Crystal, Symmetry, Case, Functional, Result
PdPtBe4, "F-43m, #216", -, DFT-r2SCAN, formation enthalpy -0.5 eV per atom
MgNb2O4, "Pnnm, #58", temperature: 300, DFT-r2SCAN, "c-axis phonon thermal conductivity κph at room temperature (Boltzmann transport equation, r²SCAN meta-GGA) 45.48 W/mK"
TaVMn2, "Fm-3m, #225", -, DFT-r2SCAN, computed band gap 0.0 eV
RbTlEr4Ta2W4O24, C2, -, PBE0, high-frequency dielectric constant 3.81; lowest optical phonon frequency at Γ 34 cm^-1; frequency of the highest optical mode at the Γ point (LO–TO splitting included) 990 cm^-1